Simulation summary

When the gas-phase reaction NiI2 + SiH4 → NiHI + SiH3I is calculated with transition-state theory on ωB97M-V//PBE0-D3(BJ) (remark: not checked against measurements; the saddle lies below the separated products; oxidative addition wasn't searched), the common logarithm of the pseudo-unimolecular rate constant in s⁻¹ at 200 °C with the co-reactant at 100 Pa is -3.5, the common logarithm of the pseudo-unimolecular rate constant in s⁻¹ at 300 °C with the co-reactant at 100 Pa is -2.1 and the common logarithm of the pseudo-unimolecular rate constant in s⁻¹ at 400 °C with the co-reactant at 100 Pa is -1.1. We ran hybrid DFT (HSE06) on Fe on Si's site in Si2ON2 (Cmc21) (remark: this method missed its lab check on levels) and found that its FWHM at 300 K of the luminescence from hole capture by a centre of charge -2 is 0.70 eV. When W (Im-3m, no. 229) (sheared along [100] on (001), cell otherwise free to relax) is calculated with RPBE, the shear force per unit deformed area at 21% shear strain is 26.1 GPa, the shear force per unit deformed area at 22.6% shear strain is 26.9 GPa, the shear force per unit deformed area at 24.5% shear strain is 25.9 GPa and the shear force per unit deformed area at 28% shear strain is 11.0 GPa. When wurtzite GaN with Mg on 8.33% of the cation sites and Zr on 8.33% of the cation sites ((0001) film at -2% biaxial strain, one quasi-random Ga40Mg4Zr4N48 cell, single domain) is calculated with DFT (PBEsol) (remark: not checked against measurements), the stiffness matrix element C11 is 327 GPa, the stiffness matrix element C12 is 153 GPa, the stiffness matrix element C13 is 111 GPa, the stiffness matrix element C33 is 341 GPa and the stiffness matrix element C44 is 73 GPa. When the gas-phase ion-pair formation e⁻ + InHMeCl → InHMe⁺ + Cl⁻ + e⁻ is calculated with CCSD(T)//ωB97X-D3(BJ) (remark: not checked against measurements), the minimum energy thermochemically required for the reaction at 0 K is 6.98 eV. We ran optB88-vdW//rev-vdW-DF2 on AlF_ads → Al_ads + F_ads on the (0001) surface of ruthenium (remark: this method puts whole depositions too far uphill) and found that its surface reaction energy ΔE, each adsorbate in its own cell is 1.65 eV. We ran LAK on r²SCAN geometries on a Zn atom (bonded to 4 O; 3.48 Å from the defect) at an O vacancy (charge 0; the missing O was bonded to 3 Ga; nearest metals Ga at 1.5 Å, Ga at 1.7 Å, Ga at 2.7 Å, Zn at 3.1 Å and Zn at 3.2 Å) in amorphous Ga-Zn mixed oxide with a molar Ga-to-Zn ratio of 1:1 (remark: such values missed their lab check; a learned potential made the glass; the sign means little, as η is near 1) and found that its ⁶⁷Zn quadrupole coupling constant (C_Q) is 14.4 MHz. When C15 CaPd₂ (geometry optimized at the r²SCAN level) is calculated with PBEsol + Boltzmann transport with a constant mean free path (remark: the same calculation in r2SCAN missed its lab check), the ordinary Hall coefficient for ω_cτ ≪ 1 at 295 K (R_H < 0 for electrons) is -0.318 ×10⁻¹⁰ m³/C. When an O atom (bonded to 2 Ga and 1 Zn; 2.38 Å from the defect) at an O vacancy holding two H (charge 0; as two H on metals; the missing O was bonded to 3 Ga; nearest metals Ga at 1.6 Å, Ga at 2.2 Å, Ga at 3.1 Å, Zn at 3.2 Å and Ga at 3.3 Å) in amorphous Ga-Zn mixed oxide with a molar Ga-to-Zn ratio of 2:1 is calculated with DFT (r2SCAN) (remark: not checked against measurements; a learned potential made the glass; with the core hole its sign may differ), the initial-state O 1s core-level shift (CLS) from the mean O binding energy in the defect-free film is -0.02 eV and the initial-state oxygen 1s core-electron binding energy minus that of the same atom without the defect is 0.30 eV. We ran transition-state theory on r²SCAN+rVV10 on the reaction O-H* + Hf(NMe2)4 → O-Hf(NMe2)3* + HNMe2 (Hf(NMe2)4 = tetrakis(dimethylamido)hafnium) at a full inhibitor layer of butanal (bound by butanal + H* → C4H9O*; 3.0 per nm²), less one molecule per cell, on hydroxylated monoclinic ZrO₂(-111) with 4.5 bridging OH nm⁻² (1.33 nm² supercell, gas pressure 10 Pa) (remark: not checked against measurements; an unconfirmed saddle; the separated products may be too high; with estimated vibrations) and found that its log10 of net reaction events per site per second at 150 °C, disregarding competing reactions is 4.1, its log10 of net reaction events per site per second at 250 °C, disregarding competing reactions is 4.1 and its log10 of net reaction events per site per second at 350 °C, disregarding competing reactions is 3.9. We ran rev-vdW-DF2 with HSE06 band edges on carbon replacing molybdenum in rhombohedral MoS₂ (atoms exchanged with reservoirs of the pure elements) (remark: not checked against measurements) and found that its ΔH_f (E_F = E_VBM + E_g/2) is 7.38 eV and its q minimizing the formation energy E_f(q) at E_F = E_g/2 above the VBM is -1 e. When the loss of one Cl atom from adsorbed RhCl₃ to the Al/Rh-terminated RhAl(110) surface, leaving RhCl₂* and Cl* is calculated with r²SCAN+rVV10//rev-vdW-DF2 (remark: the same calculation in rev-vdW-DF2 missed its lab check; it probably has a faster way to split), the E_TS − E_IS, with the adsorbed reactant as initial state is 0.24 eV and the energy of the activated complex relative to the reactant in the gas phase is -4.73 eV.